Formula & Symmetry & System & Functional & Remark & Result & measured \\
\hline
ordered CsRb$_{0.5}$K$_{0.5}$HfMoN$_4$ & No. 4 & - & HSE06 & - & theoretical E$_g$^dir 2.87 eV; density ρ 5.33 g/cm3 & - \\
TiO$_2$ & No. 227 & - & HSE06 & - & smallest vertical energy difference, up to 5 eV, between the electron band and the next band near the conduction band edge in HSE06 0.00 eV & - \\
Au$_2$BaO$_2$ & No. 141 & element: O & HSE06, with a core hole and no reference & - & site-averaged oxygen 1s XPS binding energy by the HSE06 core-hole method 528.12 eV & - \\
BaMg3Zn2 & P6/mmm & (20-21) surface & r2SCAN & - & electron work function 3.02 eV & - \\
ordered Hf$_{0.25}$Ti$_{0.75}$ & No. 194 & (30$\bar{3}$1) face & r2SCAN & - & electron work function 3.87 eV & - \\
NiTiGe half-Heusler & - & - & HSE06 & - & smallest vertical energy difference, up to 5 eV, between the electron band and the next band near the conduction band edge in HSE06 1.03 eV & - \\
GaTaN2 & R3m & - & HSE06 & - & theoretical band gap 0.66 eV & - \\
Ac$_4$SbS$_3$ & No. 139 & - & r²SCAN, for the best-conducting or the mean polarisation & - & lowest plasmon energy for the electric field along the most conductive direction or averaged over directions 1.95 eV & - \\
Fe4AlGe & C2/m & - & r2SCAN & - & density ρ 7.20 g/cm3; decomposition energy (negative if stable) 39 meV per atom; E$_{coh}$ per atom 4.46 eV/atom; DOS at E$_F$ 0.42 per eV per atom & - \\
Pt$_{10}$CsAs$_3$ & No. 38 & - & r2SCAN & - & density ρ 14.54 g/cm3; E$_{coh}$ per atom 4.99 eV/atom; DOS at E$_F$ 0.47 per eV per atom & - \\
MgK$_3$P & No. 129 & - & r2SCAN & the magnetic order is undecided & maximum local magnetic moment 0.03 μB; saturation magnetization 0.01 T; modulus of the electron spin polarization P(E$_F$) 4 %; energetic preference for ferromagnetism over the lowest-lying alternative ordering 4 meV per magnetic atom & - \\
CuNaRb$_3$SiAs$_3$ & No. 174 & - & an independent-particle absorption spectrum (r²SCAN, shifted to HSE06's gap) & - & theoretical blueshift of the optical absorption onset from the electronic band gap 0.37 eV; birefringence at 589 nm 1.358; RI at 589 nm 3.25 & - \\
HfBeN$_2$ & No. 166 & - & r2SCAN & - & total magnetic moment per atom 0.00 μ_B/atom & - \\
W$_2$NdCsO$_8$ & No. 15 & - & Boltzmann equation in r²SCAN & - & relative coherence contribution to the lattice thermal conductivity at room temperature (BTE, r2SCAN) 9.00 %; κ$_L$,max/κ$_L$,min at room temperature (r2SCAN, BTE) 1.23; lowest directional κ$_L$ at room temperature (r2SCAN, phonon BTE) 2.75 W/(m·K); average phonon broadening relative to mode frequency at room temperature from the BTE with the r2SCAN functional 1.60 %; κ$_l$,avg at room temperature (r²SCAN) 2.99 W/(m·K) & - \\
NbTi$_4$N$_4$ & No. 87 & spin-orbit: if heavy & isotropic Eliashberg theory in r²SCAN & - & r2SCAN superconducting transition temperature from isotropic Eliashberg theory including any spin-orbit correction 2.7 K & - \\
VMgLaO$_5$ & No. 14 & - & r²SCAN+U & - & bulk modulus 82 GPa & - \\
ZnHg$_4$As$_2$Cl$_4$ & No. 82 & - & HSE06 & - & theoretical E$_g$^dir 3.06 eV & - \\
Hf5Mo3O & P4/mmm & - & PBEsol & - & total magnetic moment per atom 0.00 μ_B/atom & - \\
CH2B3N3 & Pmm2 & - & HSE06 & - & theoretical band gap 5.69 eV & - \\
WBeO$_4$ & No. 82 & (100) face & r²SCAN+rVV10 & - & γ$_{surf}$ 0.46 J/m2 & - \\
Mo2NbTaC2N2 & Pmm2 & - & r2SCAN & - & bulk modulus 353 GPa & - \\
ordered BeGe$_{0.5}$Si$_{0.5}$N$_2$ & No. 82 & - & an independent-particle absorption spectrum (r²SCAN, shifted to HSE06's gap) & - & theoretical blueshift of the optical absorption onset from the electronic band gap 1.12 eV; birefringence at 589 nm 0.000; RI at 589 nm 2.14 & - \\
hexagonal BN & - & - & r²SCAN+rVV10 & - & density ρ 2.33 g/cm3; decomposition energy (negative if stable) -1229 meV per atom; E$_{coh}$ per atom 6.96 eV/atom & density = 2.25 g/cm³ (hexagonal, theoretical), cohesive energy = 6.6 eV per atom (hexagonal) \\
ZnGaGeN3 & P21 & (10-1) surface & r2SCAN & - & γ$_{surf}$ 1.72 J/m2 & - \\